Computed values

A neutral Zn vacancy (VZn) in Hf2CuZn6 (#164) (27-atom supercell) was studied in optB88-vdW, where its density of states within about 0.4 eV of the Fermi level equals 0.639 states/eV per atom.
Within DFT-HSE06, Pd8NiPt3 (P1) is found to have a density of states within about 0.4 eV of the Fermi level of 0.620 states/eV per atom, a spin polarisation near the Fermi level of -54.29 % and a largest spin moment on one atom of 1.548 μB.